Calculated properties

1. substrate-free Hf₀.₅Zr₀.₅O₂ film 5 cation layers thick, cut parallel to the (111) plane of the non-polar Pbcn crystal, indices based on a 4.9 × 5.7 × 5.2 Å unit cell, alternating Hf/Zr layers, 2 NH substituted for O per 48 Å² on each side: one-shot HSE06 on r2SCAN+rVV10 orbitals and geometries (remark: not checked against measurements; it may have no barrier to the lower form; sensitive to the arrangement of H; only metastable; the k-mesh can miss a band edge) IP (surface with the higher vacuum level) 6.33 eV, ionization energy of the surface with the lower vacuum level 6.19 eV, electron affinity of the surface with the higher vacuum level 1.58 eV, electron affinity (E_vac − EC), lower-E_vac surface 1.44 eV, computed band-gap energy (counting any surface states) 4.75 eV
2. (101̄0) slab in vacuum with 6 cation layers cleaved from bulk wurtzite AlN (space group P6_3mc), bare 3×2 supercell of 92 Å² with 1 Lu substituting for Al, dopants at mid-film: r2SCAN+rVV10 (remark: not checked against measurements; the k-mesh can miss a band edge; 4f levels left out) IP (surface with the higher vacuum level) 5.85 eV, ionization energy of the surface with the lower vacuum level 5.79 eV, electron affinity of the surface with the higher vacuum level 2.67 eV, electron affinity (E_vac − EC), lower-E_vac surface 2.61 eV, computed band-gap energy (counting any surface states) 3.18 eV
3. unsupported (101) thin film of I41/amd anatase TiO₂ with a thickness of 6 metal-atom layers, 1 Ca_Ti and 1 V_O in a bare 2×1 cell of 39 Å², dopants in the first subsurface cation layer: one-shot HSE06 on r2SCAN+rVV10 orbitals and geometries (remark: not checked against measurements; the k-mesh can miss a band edge) dopant-side surface ionization potential 8.35 eV, VBM depth below the far-side vacuum level 8.40 eV
4. a free-standing (-101) film of 8 cation layers cut from monoclinic (P21/c) HfO2, with 3 NH3 taken up on each face per 35 Å² cell: one-shot HSE06 on r2SCAN+rVV10 orbitals and geometries (remark: not checked against measurements; some molecules are loosely bound and turn easily; sensitive to the arrangement of H; the k-mesh can miss a band edge) VBM depth below the mean vacuum level of the two faces 5.33 eV, electron affinity averaged over both surfaces 0.72 eV
5. a free-standing (101) film of 3 cation layers cut from rutile (P42/mnm) SnO2, bare: HSE06 on r2SCAN+rVV10 geometries (remark: this method missed its lab check; the k-mesh can miss a band edge) ionization energy (IE) from the bulk VBM to the mean vacuum level of the two faces 8.75 eV
6. substrate-free Hf₀.₅Zr₀.₅O₂ film 6 cation layers thick, cut parallel to the (1̄11) plane of the monoclinic P21/c crystal, Hf and Zr in alternate planes, with 2 H2O taken up on each face, doped with 2 La for Hf and 1 O vacancy per 44 Å² cell, dopants in the outermost cation layer at the face with the higher vacuum level before doping: one-shot HSE06 on r2SCAN+rVV10 orbitals and geometries (remark: not checked against measurements; includes a lasting rearrangement of the host; sensitive to the arrangement of H; the k-mesh can miss a band edge) vacuum level minus VBM at the face whose vacuum level was higher before doping 6.98 eV, ionisation energy at the face with the lower vacuum level before doping 7.31 eV, χ at the face whose vacuum level was higher before doping 1.46 eV, χ, face with the lower vacuum level pre-doping 1.78 eV, computed band-gap energy (counting any surface states) 5.52 eV
7. a free-standing (001) film of 6 cation layers cut from β (C2/m) Ga2O3, indexed on a 12.2 × 3.0 × 5.8 Å cell, at -2% biaxial strain, bare: r2SCAN+rVV10 (remark: not checked against measurements; the k-mesh can miss a band edge) VBM depth below the mean vacuum level of the two faces 8.43 eV, electron affinity averaged over both surfaces 6.46 eV, computed band-gap energy (counting any surface states) 1.97 eV
8. substrate-free ZrO₂ film with a thickness of 10 cation layers, cut parallel to the (011) plane of the polar Pca21 crystal, polar axis ∥ c, adsorbate-free: r2SCAN+rVV10 (remark: the same calculation in HSE06 missed its lab check; it may have no barrier to the lower form; only metastable; the k-mesh can miss a band edge) ionization energy from the bulk VBM at the positive polar surface 5.44 eV, bulk-based ionization potential (IP) of the negative polar face 7.37 eV
9. unsupported (101) thin film of I41/amd anatase TiO₂ with a thickness of 6 metal-atom layers, 1 Ba_Ti and 1 V_O in a bare 2×1 cell of 39 Å², dopants in the first subsurface cation layer: one-shot HSE06 on r2SCAN+rVV10 orbitals and geometries (remark: not checked against measurements; the k-mesh can miss a band edge) dopant-side surface ionization potential 8.66 eV, VBM depth below the far-side vacuum level 8.39 eV
10. isolated slab with 6 metal-atom layers built from bulk antipolar Pbca HfO₂ in the (001) orientation, indices referred to a 10.0 × 5.2 × 5.0 Å cell, clean surfaces, 2 La substituting for Hf and 1 O vacancy per 52 Å² surface cell, dopants in the top cation layer: r2SCAN+rVV10 (remark: not checked against measurements; the k-mesh can miss a band edge) dopant-side surface ionization potential 4.68 eV, VBM depth below the far-side vacuum level 7.08 eV, EA (surface nearest the dopants) 1.30 eV, EEA at the face opposite the dopant side 3.70 eV, computed band-gap energy (counting any surface states) 3.38 eV